First-principles data

We ran SCAN on a 2D sheet of BN (P-6m2) (thickness of 4 layers) (remark: doubtful) and found that its ionization energy is 6.1 eV. When aluminum on the zinc site in MgZn3O4 (P-43m) (substituted fraction x = 1/12) is calculated with PBE (remark: doubtful), the net spin moment of the cell is 0.085 μB and the largest spin moment on one atom is 0.002 μB. We ran PET-MAD-S 1.6 (machine-learned potential) on In3GaSb2P2 (Cmm2) and found that its longitudinal speed of sound in a polycrystal is 4.133 km/s, its transverse speed of sound in a polycrystal is 2.252 km/s and its elastic Debye temperature is 244.6 K. We ran PBEsol on LaSi2NbO8 (I-4m2) (remark: doubtful) and found that its hole mass (harmonic mean over directions) is 1.248 m_e.